DFT results

Compound, Symmetry, System, Functional, Remark, Result
C₄H₈N₂O₂Se, P1̄, under uniaxial strain of +1.5% in the [010] direction, HSE06+D3, -, cell parameter a 5.896 angstrom; unit cell dimension b 7.229 angstrom; unit-cell parameter c 8.649 angstrom; mass density 1.913 g cm⁻³; mean nearest-neighbor separation 1.168 angstrom; smallest first-neighbour distance of selenium 1.890 angstrom
LiLa₂FeO₆, R3̄, under uniaxial strain of -0.75% in the [0001] direction, HSE, not the ground state, cell parameter a 5.460 angstrom; unit-cell parameter c 12.96 angstrom; mass density 6.503 g cm⁻³; mean nearest-neighbor separation 1.974 angstrom; smallest first-neighbour distance of oxygen 1.831 angstrom; longest O bond length in the first coordination shell 2.034 angstrom
ordered Mg₀.₅Zn₀.₅O, P3m1, -, DFT-LDA, -, formation enthalpy -2.2 eV/atom
Cs₂SeS₂, Cmc2₁, -, SevenNet-0 (machine-learned potential), -, Hill shear modulus 3.86 GPa; Young's modulus (Voigt–Reuss–Hill average) 10.17 GPa; polycrystalline Poisson's ratio ν (Hill average) 0.318; polycrystalline longitudinal sound velocity 2.011 km/s; v_t (polycrystal) 1.039 km/s; Debye temperature from elastic constants 103.0 K
MgHg2ZnO4, Pmm2, -, rev-vdW-DF2, -, V/N 13 Å³/atom
CaSnBi₂O₈, Imm2, -, GGA-PBEsol, -, V/N 14 Å³/atom
Pt₂CoNiAl₆, Pm, "+4.5% biaxial strain parallel to (001), zero out-of-plane strain", r²SCAN, -, mean nearest-neighbor separation 2.509 angstrom; smallest first-neighbour distance of platinum 2.555 angstrom; longest Pt bond length in the first coordination shell 3.025 angstrom
ordered MgS₀.₁₂₅Se₀.₈₇₅, P3m1, -, r²SCAN, -, V/N 26 Å³/atom
AgHgPS2O2, C2, -, SG4, -, electron effective mass 0.33 m0
CdZn2SeTe2, P3m1, -, PET-OMAD-S (machine-learned potential), -, V/N 28 Å³/atom
TiMoCo6, P-6m2, -, LAK, -, density of states within about 0.2 eV of the Fermi energy 0.724 states/eV per atom
SnSi₈C, R3m, -, GGA-PBEsol, -, V/N 19 Å³/atom
Co₃Si, P6₃/mmc, under uniaxial strain of +3% in the [11̄00] direction, HSE, -, V/N 10 Å³/atom
Sr₆AgPt, P3̄, -, r²SCAN, -, formation enthalpy -0.3 eV/atom
Nb₆Si₂BC, C2/m, lattice parameters set to Zr₆Si₂BC values, vdW-DF-cx, -, calculated band gap 0.0 eV
Sc4BiSe3, Cmmm, -, r²SCAN, -, mass density 5.906 g cm⁻³; mean nearest-neighbor separation 2.743 angstrom